Computed values

Ca3Pd4Ge4 in I-43m by r²SCAN → interband contribution to ε$_2$ at 0.5 eV 56, interband contribution to ε$_2$ at 0.75 eV 30, interband contribution to ε$_2$ at 1 eV 16, interband contribution to ε$_2$ at 1.25 eV 16, interband contribution to ε$_2$ at 1.5 eV 26, interband contribution to ε$_2$ at 2 eV 16
intermetallic FeRh$_6$Ir in Fm$\bar{3}$m by r²SCAN → interband contribution to ε$_2$ at 0.5 eV 169, interband contribution to ε$_2$ at 0.75 eV 94, interband contribution to ε$_2$ at 1 eV 81, interband contribution to ε$_2$ at 1.25 eV 66, interband contribution to ε$_2$ at 1.5 eV 50, interband contribution to ε$_2$ at 2 eV 33
intermetallic Y$_2$NiGa$_2$ in C2/m by r²SCAN → interband contribution to ε$_2$ at 0.5 eV 56, interband contribution to ε$_2$ at 0.75 eV 40, interband contribution to ε$_2$ at 1 eV 32, interband contribution to ε$_2$ at 1.25 eV 26, interband contribution to ε$_2$ at 1.5 eV 23, interband contribution to ε$_2$ at 2 eV 14
Y$_3$Cu$_4$Si$_2$ (yttrium copper silicide) in P$\bar{6}$2m by r²SCAN → interband contribution to ε$_2$ at 3 eV 13, interband contribution to ε$_2$ at 5 eV 7.2
intermetallic Zn$_2$Ga$_8$Sn in Cmmm by r²SCAN → interband contribution to ε$_2$ at 0.5 eV 139, interband contribution to ε$_2$ at 0.75 eV 105, interband contribution to ε$_2$ at 1 eV 81, interband contribution to ε$_2$ at 1.25 eV 68, interband contribution to ε$_2$ at 1.5 eV 48, interband contribution to ε$_2$ at 2 eV 28
intermetallic LaIrZn in Pnma by r²SCAN → interband contribution to ε$_2$ at 0.5 eV 65, interband contribution to ε$_2$ at 0.75 eV 46, interband contribution to ε$_2$ at 1 eV 39, interband contribution to ε$_2$ at 1.25 eV 27, interband contribution to ε$_2$ at 1.5 eV 21, interband contribution to ε$_2$ at 2 eV 24
SrHfAs2 in R-3m by r²SCAN → interband contribution to ε$_2$ at 3 eV 5.5, interband contribution to ε$_2$ at 5 eV 9.6
intermetallic YZn$_{11}$ in I4$_1$/amd by r²SCAN → interband contribution to ε$_2$ at 0.5 eV 70, interband contribution to ε$_2$ at 0.75 eV 56, interband contribution to ε$_2$ at 1 eV 42, interband contribution to ε$_2$ at 1.25 eV 36, interband contribution to ε$_2$ at 1.5 eV 41, interband contribution to ε$_2$ at 2 eV 46